Computed values

Within rigid-ion Morse (force field), cuprite (Cu$_{2}$O) (+0.75% biaxial strain in the (001) plane) is found to have a wavenumber of the lowest-lying optical phonon at the Brillouin zone centre (negative if imaginary) of -41.51 cm-1. Within MACE-MPA-0 (machine-learned potential), ZrSiC$_{2}$ (space group P3m1, #156) (-2% biaxial strain in the (0001) plane) is found to have a wavenumber of the lowest-lying optical phonon at the Brillouin zone centre (negative if imaginary) of -54.72 cm-1. A two-dimensional crystal of gallium selenide GaSe (+1% biaxial strain in its plane) was studied in DFT (PBEsol), where its wavenumber of the lowest-lying optical phonon at the Brillouin zone centre (negative if imaginary) equals 53.35 cm-1. Within DFT (PBE), the manganese telluride MnTe$_{2}$ (space group Fd$\bar{3}$m, #227) is found to have a wavenumber of the lowest-lying optical phonon at the Brillouin zone centre (negative if imaginary) of 63.70 cm-1. Within DFT (PBEsol), rock-salt HfN (space group Fm-3m) (+2.4% biaxial strain in the (001) plane) is found to have a wavenumber of the lowest-lying optical phonon at the Brillouin zone centre (negative if imaginary) of 441.4 cm-1. the rubidium silver iodide RbAgI$_{2}$ (space group P$\bar{3}$m1, #164) (at 1 GPa) was studied in DFT (PBEsol), where its wavenumber of the lowest-lying optical phonon at the Brillouin zone centre (negative if imaginary) equals 56.05 cm-1. Within DFT (PBEsol), ordered Cd$_{0.5}$Zn$_{0.5}$Te (space group P3m1, #156) is found to have a wavenumber of the lowest-lying optical phonon at the Brillouin zone centre (negative if imaginary) of 32.46 cm-1. Cd4Se3Te (space group P3m1) (+3% uniaxial strain along [0001], other dimensions held) was studied in bond-order (force field), where its wavenumber of the lowest-lying optical phonon at the Brillouin zone centre (negative if imaginary) equals 37.33 cm-1. Ta2O5 (space group Cmmm) (-0.8% biaxial strain in the (001) plane) was studied in DFT (PBEsol), where its wavenumber of the lowest-lying optical phonon at the Brillouin zone centre (negative if imaginary) equals -40.76 cm-1. Within vdW-DF-C09, Ruddlesden-Popper SnBa$_{2}$O$_{4}$ is found to have a wavenumber of the lowest-lying optical phonon at the Brillouin zone centre (negative if imaginary) of 94.29 cm-1. ordered GaP$_{0.5}$Sb$_{0.5}$ (space group P3m1, #156) (on the lattice of In2PSb) was studied in MACE-MPA-0 (machine-learned potential), where its wavenumber of the lowest-lying optical phonon at the Brillouin zone centre (negative if imaginary) equals 67.57 cm-1. the cadmium chloride CdCl$_{2}$ (space group R$\bar{3}$m, #166) was studied in DFT (LDA), where its wavenumber of the lowest-lying optical phonon at the Brillouin zone centre (negative if imaginary) equals 137.4 cm-1. In$_{2}$AuBi intermetallic (space group F$\bar{4}$3m, #216) was studied in PET-OMat-S (machine-learned potential), where its wavenumber of the lowest-lying optical phonon at the Brillouin zone centre (negative if imaginary) equals 31.53 cm-1. ordered Mg$_{0.2}$Zn$_{0.8}$O (space group I$\bar{4}$, #82) was studied in MACE-MPA-0 (machine-learned potential), where its wavenumber of the lowest-lying optical phonon at the Brillouin zone centre (negative if imaginary) equals 126.8 cm-1. the hafnium tin oxide Hf$_{2}$SnO$_{6}$ (space group P$\bar{3}$m1, #164) (at 7.5 GPa) was studied in DFT (PBEsol), where its wavenumber of the lowest-lying optical phonon at the Brillouin zone centre (negative if imaginary) equals 93.68 cm-1. ordered In$_{0.5}$Ga$_{0.5}$As (space group P3m1, #156) was studied in PBEsol+D3(BJ), where its wavenumber of the lowest-lying optical phonon at the Brillouin zone centre (negative if imaginary) equals 39.28 cm-1. ordered In$_{0.5}$Ga$_{0.5}$S$_{0.5}$Se$_{0.5}$ (space group P$\bar{3}$m1, #164) (+2.4% biaxial strain in the (0001) plane) was studied in PBE+D3(BJ), where its wavenumber of the lowest-lying optical phonon at the Brillouin zone centre (negative if imaginary) equals 22.09 cm-1. A sheet of GeS (+2% biaxial strain in its plane) was studied in LAK (remark: doubtful: it relaxed to a cell whose proportions differ from the given one's by over 8%), where its wavenumber of the lowest-lying optical phonon at the Brillouin zone centre (negative if imaginary) equals 95.74 cm-1. Si3Ge2Sn (space group P3m1) (+1.2% biaxial strain in the (0001) plane) was studied in DFT (LDA), where its wavenumber of the lowest-lying optical phonon at the Brillouin zone centre (negative if imaginary) equals 56.55 cm-1. Within MACE-MPA-0 (machine-learned potential), the copper magnesium hafnium selenide Cu$_{2}$MgHfSe$_{4}$ (space group P$\bar{3}$m1, #164) is found to have a wavenumber of the lowest-lying optical phonon at the Brillouin zone centre (negative if imaginary) of 12.10 cm-1. Within SevenNet-l3i5 (machine-learned potential), ordered InAs$_{0.5}$Sb$_{0.5}$ (space group P$\bar{4}$m2, #115) (at 3 GPa) is found to have a wavenumber of the lowest-lying optical phonon at the Brillouin zone centre (negative if imaginary) of 26.68 cm-1. GeScGaSe$_{4}$ (space group I$\bar{4}$m2, #119) was studied in PET-OMat-S (machine-learned potential), where its wavenumber of the lowest-lying optical phonon at the Brillouin zone centre (negative if imaginary) equals -62.14 cm-1. ordered Mg$_{0.5}$Cd$_{0.5}$S (space group R3m, #160) was studied in DFT (PBEsol), where its wavenumber of the lowest-lying optical phonon at the Brillouin zone centre (negative if imaginary) equals 57.74 cm-1. the scandium aluminum yttrium nitride Sc$_{2}$AlY$_{3}$N$_{6}$ (space group P2/m, #10) was studied in PET-OMat-S (machine-learned potential), where its wavenumber of the lowest-lying optical phonon at the Brillouin zone centre (negative if imaginary) equals -47.90 cm-1. Within DFT (PBEsol), a two-dimensional crystal of GeSe is found to have a wavenumber of the lowest-lying optical phonon at the Brillouin zone centre (negative if imaginary) of 190.2 cm-1. Within PET-OMat-S (machine-learned potential), PbSi7C8 (space group P3m1) is found to have a wavenumber of the lowest-lying optical phonon at the Brillouin zone centre (negative if imaginary) of 57.20 cm-1. Ba2H3NS6 (space group P-62m) was studied in MACE-MPA-0 (machine-learned potential), where its wavenumber of the lowest-lying optical phonon at the Brillouin zone centre (negative if imaginary) equals -64.52 cm-1. BGaAlP$_{3}$ (space group Imm2, #44) was studied in MACE-MPA-0 (machine-learned potential), where its wavenumber of the lowest-lying optical phonon at the Brillouin zone centre (negative if imaginary) equals 100.7 cm-1. CdI2-type PtSe$_{2}$ (+3% biaxial strain in the (0001) plane, other dimensions held) was studied in DFT (LDA), where its wavenumber of the lowest-lying optical phonon at the Brillouin zone centre (negative if imaginary) equals 160.3 cm-1. Within PET-MAD-S 1.6 (machine-learned potential), the tantalum niobium carbide TaNb$_{2}$C$_{3}$ (space group R32, #155) (+3% uniaxial strain along [0001]) is found to have a wavenumber of the lowest-lying optical phonon at the Brillouin zone centre (negative if imaginary) of 127.7 cm-1. PtTiSiP (space group P4/nmm, #129) was studied in MACE-MPA-0 (machine-learned potential), where its wavenumber of the lowest-lying optical phonon at the Brillouin zone centre (negative if imaginary) equals -80.91 cm-1. Within PET-OMat-S (machine-learned potential), FeCoB2 (space group P21/m) is found to have a wavenumber of the lowest-lying optical phonon at the Brillouin zone centre (negative if imaginary) of 191.4 cm-1.